Calculated properties

Task: estimate the HISS result for a Zn atom occupying a Si lattice site (Zn_{Si}) in 3C-silicon carbide (total magnetic moment 3 μB for q = +1 and 2 μB for q = 0) (remark: the carrier changes its orbital on the way; from an extrapolated curve; such barriers missed their lab check, and real ones can be far lower).
Answer: classical thermal barrier for electron capture from the 1D configuration-coordinate model, starting charge state +1 1.69 eV and Eb,p (classical, CC diagram, q = 0 before capture) 0.02 eV